Calculated properties

| Formula | Symmetry | Theory | Remark | Lowest ω_opt(Γ) (< 0 if imaginary) [cm⁻¹] |
|---|---|---|---|---|
| Ta2W3Mo | Cmm2 | EAM (force field) | - | 54.95 |
| ZnBe3S2Te2 | No. 160 | PET-OMat-S+D3(BJ) (machine-learned potential) | - | 54.80 |
| Zn4CdS3Te2 | No. 160 | PET-MAD-S 1.6 (machine-learned potential) | - | 31.29 |
| NbNaSeS | No. 187 | LDA | - | 48.56 |
| Bi3Tl2Pt4I3 | No. 8 | PET-MAD-S 1.6+D3(BJ) (machine-learned potential) | - | 41.74 |
| PbYPS | No. 123 | PET-OMAD-S (machine-learned potential) | - | 51.12 |
| ordered GaP0.8As0.2 | No. 8 | PBEsol | - | 75.06 |
| InGaNSb | R3m | PET-MAD-S 1.6 (machine-learned potential) | - | 64.27 |
| NiIrGe2 | No. 31 | SevenNet-l3i5 (machine-learned potential) | - | 77.51 |
| Al2InP2As | No. 44 | PBEsol | - | 77.58 |
| ordered In0.5Ga0.5Sb | No. 8 | PET-OMat-S (machine-learned potential) | - | 34.50 |
| ordered W0.25Mo0.75N | No. 187 | MACE-MPA-0 (machine-learned potential) | - | 102.9 |
| ordered Hg0.5Zn0.5S | No. 156 | PBEsol | - | 40.95 |
| Sn3ZrS8 | No. 10 | MACE-MPA-0+D3(BJ) (machine-learned potential) | - | 34.86 |
| MoV2WO10 | No. 81 | SevenNet-l3i5+D3(BJ) (machine-learned potential) | doubtful: it relaxed to a cell whose proportions differ from the given one's by over 8% | 93.09 |
| YKC4 | No. 12 | PBE | - | 96.90 |